Simulation summary

At the PBEsol level, the (110) surface of NaC in I41/acd (9.5 Å film) shows a mean distance to the closest neighbouring atom of 1.889 Å, a film thickness (nucleus to nucleus) of 8.032 Å and a minimum distance between any two atoms of 1.260 Å. At the PBEsol level, the (010) surface of AlGa3N4 in Cm (7.9 Å film) shows a mean distance to the closest neighbouring atom of 1.874 Å, a film thickness (nucleus to nucleus) of 6.433 Å and a minimum distance between any two atoms of 1.793 Å.